At the DFT-r2SCAN level, PdCaBa in No. 11 shows an absorption of a small sphere in water (400 to 700 nm) of 34 μm²/μm³ and an absorption of a small sphere in water (700 to 1350 nm) of 6.6 μm²/μm³. At the DFT-r2SCAN level, Ga₃Ir₂Sr₄ in No. 12 shows a colour CIELAB (L*) of 74, a colour CIELAB (a*) of 4, a colour CIELAB (b*) of 6 and a colour CIELAB (C*) of 7. At the DFT-r2SCAN level, Pd₇La₃Ge₄ in No. 12 shows a states at the Fermi level of 0.48 per eV per atom. According to DFT-r2SCAN, Co₅Ta₄As₅ in No. 82 has an elastic constant (C16) of -4.4 GPa. At the DFT-r2SCAN level, Hf₅ScN₆ in No. 12 shows an elastic constant (C44) of 203 GPa, an elastic constant (C55) of 201 GPa, an elastic constant (C66) of 172 GPa, an elastic constant (C15) of -41.5 GPa, an elastic constant (C25) of 43.4 GPa and an elastic constant (C35) of -2.9 GPa. According to DFT-r2SCAN, Zn₄MoNb in No. 216 has an electrons per atom (filled shells, Nb 4d) of 4.7, a band centre from the Fermi level (filled shells, Nb 4d) of -1.95 eV, an electrons per atom (filled shells, Mo 4d) of 5.8, a band centre from the Fermi level (filled shells, Mo 4d) of -1.71 eV, an electrons per atom (filled shells, Zn 3d) of 9.9 and a band centre from the Fermi level (filled shells, Zn 3d) of -7.60 eV. According to DFT-r2SCAN, Pd₂CaSb₂ in No. 139 has a mean Bader basin volume (Ca) of 15.6 Å³, a mean Bader basin volume (Pd) of 22.0 Å³ and a mean Bader basin volume (Sb) of 27.4 Å³. According to DFT-r2SCAN, FeMn₃Ta₂ in No. 166 has an electrons per atom (filled shells, Ta 5d) of 4.1, a band centre from the Fermi level (filled shells, Ta 5d) of -2.39 eV, an electrons per atom (filled shells, Mn 3d) of 5.8, a band centre from the Fermi level (filled shells, Mn 3d) of -2.33 eV, an electrons per atom (filled shells, Fe 3d) of 6.8 and a band centre from the Fermi level (filled shells, Fe 3d) of -2.50 eV.